Simulation summary

At the r²SCAN on r²SCAN+rVV10 geometries level, a surface Si atom (bonded to Si and 2 Ge, and to F of the adsorbate; 0.5 Å below the adsorbate-free surface's top heavy atom; one of 2 alike) beside reacted ClF3 (split into Cl (on Ge) and 3 × F (on Si)) on pristine Si$_{0.5}$Ge$_{0.5}$(100) with buckled dimers in a p(2×2) arrangement (surface concentration Γ = 0.82 nm⁻²) (remark: one random arrangement of the alloy; other products may be lower) shows a Bader charge on Si in the ground state of 0.96 e, a Q$_{Bader}$ of Si (final state, incl. core-hole charge) of 0.21 e and a range of initial-state Si 2p3/2 core-level shifts among like atoms (max − min) of 0.17 eV.

According to r²SCAN with semicore states, an O atom (bonded to 1 In and 2 Ga at 1.82 to 2.21 Å) (the highest in coupling of 3 such) in In-Ga-O in the amorphous phase (In:Ga at. ratio 1:5) (defect-free quenched configuration #6) (remark: such values missed their lab check; a learned potential made the glass) has a ¹⁷O C_Q of 6.08 MHz.

According to r²SCAN on HSE06 geometries, substitutional lithium on the gallium site complexed with substitutional tin on the gallium site ($\mathrm{Li_{Ga}}$–$\mathrm{Sn_{Ga}}$) in beta-Ga$_{2}$O$_{3}$ (charge 0, spin 1/2, on the Ga site with 6 O at a mean 2.00 Å and the Ga site with 6 O at a mean 2.00 Å, about C1 symmetry, nucleus: Sn with 6 O at 1.96 to 2.14 Å, part of the defect, 4.79 Å from the atom with the most spin) has a Voronoi atomic spin population ρ of 0.000 electrons.

According to RPBE//rev-vdW-DF2, CCCHCHCHCC adsorbed on Rh(100) (remark: the same calculation in rev-vdW-DF2 missed its lab check) has a formation energy (reference species: CH$_{4}$(g), H$_{2}$(g)) of 9.28 eV.

According to HSE06 on r²SCAN geometries, an In atom (bonded to 5 O; 4.00 Å from the defect) at an O vacancy (charge +2; the missing O was bonded to 2 In, 1 Ga and 1 Zn; nearest metals In at 2.1 Å, Zn at 2.3 Å, Ga at 2.5 Å, In at 2.7 Å and In at 3.4 Å) in In-Ga-Zn oxide (amorphous, 4:2:3 metal atomic ratio) (remark: such values missed their lab check, which had only other elements; a learned potential made the glass; the sign means little, as η is near 1) has a ¹¹⁵In C_Q of -161 MHz.

At the HSE06 level, Ga on Ge's site next to In on Ge's site in diamond-cubic Ge in Fd-3m (net spin 1 μB at charge -1 and 0 μB at charge -2) (remark: the pair isn't bound at some charges; such energies were too low in their lab check) shows a vertical PL energy, conduction band electron captured by the defect at q = -1 of 0.21 eV and a vertical photoionization energy for hole emission from charge state -1 of 0.58 eV.

According to GGA-PBEsol, a single Zn adatom on Ir(111) (remark: the same calculation in r2SCAN+rVV10 missed its lab check on metal adatoms) has an atomic adsorption energy with respect to the isolated atom (negative means binding) of -1.942 eV.

At the DD-PBE0 on HSE06 geometries level, substitutional palladium on the gallium site ($\mathrm{Pd_{Ga}}$) in alpha-GaN (charge 0, spin 3/2, about C3v symmetry, nucleus: Ga with 4 N at 1.93 to 1.95 Å, 3.2 Å from the atom with the most spin, mean of 3 alike) (remark: the sign means little, as η is near 1) shows a ⁶⁹Ga quadrupole coupling constant of 4.46 MHz.